Calculated properties

the reactant complex of the gas-phase insertion Pt(CH3)2(CO)2 + SiCl2 → Pt(SiCl2CH3)(CH3)(CO)2, singlet; ωB97X-D3(BJ); entropy relative to the separated reactants at 298 K and 1 bar -169.6 J/(mol K); q_Hirshfeld (first reactant fragment) 0.25 e
reactant complex of the gas-phase oxidative addition NbCp(CO)3 + HI → NbHCpI(CO)3, singlet state; ωB97X-D3(BJ); entropy relative to the separated reactants at 298 K and 1 bar -139.9 J/(mol K); q_Hirshfeld (first reactant fragment) -0.21 e
gas-phase ligand-exchange intermediate (reactants InCl₃ + BBr₃, products InBrCl₂ + BBr₂Cl), singlet state, old and new bonds both present; ωB97X-D3(BJ); entropy relative to the separated reactants at 298 K and 1 bar -159.0 J/(mol K); q_Hirshfeld (first reactant fragment) 0.10 e
product-side complex in the gas-phase protolytic ligand exchange Co(CH₂CHCH₂)(CO)₃ + H₂O₂ → Co(OOH)(CO)₃ + CH₃CHCH₂, singlet state; ωB97X-D3(BJ); entropy relative to the separated reactants at 298 K and 1 bar -149.8 J/(mol K); q_Hirshfeld (first reactant fragment) 0.23 e